Computed values

N on O's site in amorphous InGaZnO4 (cooled at 270 K/ps), at an O site originally bonded to Ga at 1.87 Å, Ga at 1.92 Å, In at 2.18 Å, Zn at 2.22 Å, Fermi level at the conduction band minimum, against ½N2 and ½O2 by DD-PBE0 (remark: a learned potential made the glass; not checked against measurements, and a related check on crystals missed; one site in one model; may include the glass's own relaxation) -> formation energy (charge +1) 6.12 eV, formation energy (charge -1) 3.48 eV
non-crystalline SiO2, reaction Si-O + H2O → Si-OH + H-O of one molecule with one Si-O bond, at one 1.61 Å bond picked for a low transition state, with the attacked Si bonded to 4 O, and the leaving O to 2 Si at an angle of 132° to the bond by rev-vdW-DF2 on r2SCAN+rVV10 geometries (remark: not checked against measurements; a learned potential made the glass) -> energy of the molecule beside the bond before it reacts (relative to the free gas and the empty glass) -0.33 eV